hybrid DFT (HSE06) run on tetragonal Na3SbS4 finished: magnetization M = 0.0 μB per atom
DFT (r2SCAN) run on TiCr2AlC2 (P63/mmc) finished: D_calc = 5.04 g/cm3, formation energy with respect to competing phases = -12 meV per atom, cohesive energy (E_coh) = 5.51 eV/atom, DOS at the Fermi level = 0.37 per eV per atom; vs observed: density 5.04 g/cm³ (ceramic)
hybrid DFT (HSE06) run on ordered In0.5Al0.5N (Pna21) finished: magnetization M = 0.0 μB per atom
DFT (r2SCAN) run on SrNiPd4 (P-6m2) (remark: the magnetic order is undecided) finished: magnetization M = 0.0 μB per atom
r2SCAN+DMFT at 600 K with a fixed double counting run on Nb4Mn2Ge (Cmmm), double counting: fixed, bands: r2scan, kelvin: 600 finished: share of the density of states projected onto magnetic ions at the poorer gap edge in dynamical mean-field theory (0 if there is no gap or a wide band sets it) = 0.00 %
hybrid DFT (HSE06) run on Sr2MnWO6 (P21/c) finished: magnetization M = 0.0 μB per atom
DFT (r2SCAN) run on MnNi2Al3 (P-3m1) finished: formation energy per atom = -0.5 eV/atom
r2SCAN+rVV10 run on CoAu2Te5 (P2/m) finished: formation energy per atom = -0.1 eV/atom